Calculated properties

Task: estimate the LC-ωPBE-D3(BJ)/SMD//B3LYP-D4 result for solution-phase (water) cleavage of Si-H in cluster SiH2(CH3)-H representing H-rich SiC or SiCO, by OH⁻ (extra explicit waters: 3, etchant: 1 M, mechanism: associative) (remark: this method missed its lab check; the change with temperature is unreliable).
Answer: log10 of the Eyring rate constant per bond (s⁻¹) at 80 °C and 1 M etchant 1.0

Task: estimate the PBE0-D3(BJ)/SMD//B3LYP-D4 result for the aqueous cleavage of the In-N bond of In(OH)2(H2O)-NHIn(OH)2(H2O) (a cluster model of InN) by H2O2 (keeping its O-O bond) (3 further explicit waters, etchant at 1 mol/L, a path on which the metal first binds the new group) (remark: this method missed its lab check; the change with temperature is unreliable; the metal has fewer neighbors than in many solids, so may react far more easily than its film; the metal may hold too few waters; ωB97M-V's barriers on metals are below measured ones; forms with a further bridge, which can be much lower, were left out).
Answer: log10 of the Eyring rate constant per bond (s⁻¹) at 80 °C and 1 M etchant 4.3

Q: What does ωB97M-V/C-PCM//B3LYP-D4 give for the aqueous cleavage of the Si-O bond of Si(CH2Cl)(CH3)2-OSiH3 (a cluster model of a silylated oxide or low-k film) by H3PO4 (3 further explicit waters, etchant at 1 mol/L, direct path with no adduct) (remark: this method missed its lab check; the change with temperature is unreliable)?
A: The log10 of the Eyring rate constant per bond (s⁻¹) at 80 °C and 1 M etchant is -4.8 and the log10 of the Eyring rate constant per bond (s⁻¹) at 160 °C and 1 M etchant is -3.4.

Q: What does PBE0-D3(BJ)/SMD//B3LYP-D4 give for aqueous-phase scission of the indium–phosphorus bond in In(OH)2(H2O)-PH2 (a molecular model for InP) by HF (explicit solvation by 2 further H2O, 1 mol dm⁻³ etchant, mechanism in which the metal first coordinates the new ligand) (remark: this method missed its lab check; the change with temperature is unreliable; the metal has fewer neighbors than in many solids, so may react far more easily than its film; the metal may hold too few waters; ωB97M-V's barriers on metals are below measured ones)?
A: The log10 of the Eyring rate constant per bond (s⁻¹) at 80 °C and 1 M etchant is -1.2.

Q: What does PBE0-D3(BJ)/SMD//B3LYP-D4 give for Ta–O bond cleavage in TaO(OH)2-OTaO(OH)2 (a cluster model of Ta2O5) by HF2⁻ in aqueous solution (explicit solvation by 2 further H2O, 1 mol dm⁻³ etchant, mechanism in which the metal first coordinates the new ligand) (remark: this method missed its lab check; the change with temperature is unreliable; the metal has fewer neighbors than in many solids, so may react far more easily than its film; the metal may hold too few waters; ωB97M-V's barriers on metals are below measured ones; forms with a further bridge, which can be much lower, were left out)?
A: The log10 of the Eyring rate constant per bond (s⁻¹) at 80 °C and 1 M etchant is 3.4.

Q: What does r2SCAN-D4/SMD//B3LYP-D4 give for H3PO4-induced Ti–N bond rupture in the oxidized titanium nitride surface model Ti(OH)3-NHTi(OH)3 under aqueous conditions (explicit solvation by 3 further H2O, 1 mol dm⁻³ etchant, mechanism in which the metal first coordinates the new ligand) (remark: this method missed its lab check; the change with temperature is unreliable; rough, as its top isn't a saddle; the metal has fewer neighbors than in many solids, so may react far more easily than its film; the metal may hold too few waters; ωB97M-V's barriers on metals are below measured ones; forms with a further bridge, which can be much lower, were left out)?
A: The log10 of the Eyring rate constant per bond (s⁻¹) at 80 °C and 1 M etchant is 5.7 and the log10 of the Eyring rate constant per bond (s⁻¹) at 160 °C and 1 M etchant is 7.0.

Task: estimate the PBE0-D3(BJ)/SMD//B3LYP-D4 result for the aqueous cleavage of the Si-O bond of Si(OH)3-OH by water (helped by F⁻) (extra explicit waters: 3, etchant: 1 M, mechanism: associative) (remark: this method missed its lab check; the change with temperature is unreliable).
Answer: log10 of the Eyring rate constant per bond (s⁻¹) at 80 °C and 1 M etchant -0.5

Task: estimate the PBE0-D3(BJ)/SMD//B3LYP-D4 result for F⁻-induced Ge-Ge bond breaking in GeH2(GeH3)-GeH3 (a germanium cluster model) in water (etchant 1 mol dm⁻³, 1 additional explicit solvent water, direct route with no adduct) (remark: this method missed its lab check; the change with temperature is unreliable; with so few waters the barrier may be far off; ωB97M-V's barriers for Ge and SiGe are far above those from measured etch rates).
Answer: log10 of the Eyring rate constant per bond (s⁻¹) at 80 °C and 1 M etchant -7.0

Q: What does ωB97M-V/C-PCM//B3LYP-D4 give for the aqueous cleavage of the Si-N bond of SiF3-N(CH3)2 (a cluster model of SiCN) by HF with H3O⁺ (3 further explicit waters, etchant at 1 mol/L, its parts already together, associative path) (remark: this method missed its lab check; the change with temperature is unreliable; ωB97M-V's Si-N barriers are far below those from measured etch rates)?
A: The log10 of the Eyring rate constant per bond (s⁻¹) at 80 °C and 1 M preassociated etchant is 1.3.

Task: estimate the PBE0-D3(BJ)/SMD//B3LYP-D4 result for Si-H bond cleavage in Si(SiH3)3-H (Si cluster model) by aqueous F⁻ (+1 explicit H2O, [etchant] = 1 M, associative route) (remark: this method missed its lab check; the change with temperature is unreliable; with so few waters the barrier may be far off).
Answer: log10 of the Eyring rate constant per bond (s⁻¹) at 80 °C and 1 M etchant 0.1

Task: estimate the ωB97M-V/C-PCM//B3LYP-D4 result for the aqueous cleavage of the Si-O bond of Si(OH)2F-OH by HO2⁻ (keeping its O-O bond) (3 further explicit waters, etchant at 1 mol/L, associative path) (remark: this method missed its lab check; the change with temperature is unreliable).
Answer: log10 of the Eyring rate constant per bond (s⁻¹) at 80 °C and 1 M etchant 4.5

Q: What does LC-ωPBE-D3(BJ)/SMD//B3LYP-D4 give for the aqueous cleavage of the Si-H bond of SiH2(OH)-H by water (3 further explicit waters, in pure water, associative path) (remark: this method missed its lab check; the change with temperature is unreliable)?
A: The base-10 logarithm of the per-bond Eyring rate (s⁻¹) in neat water at 80 °C is -4.5 and the base-10 logarithm of the per-bond Eyring rate (s⁻¹) in neat water at 160 °C is -2.8.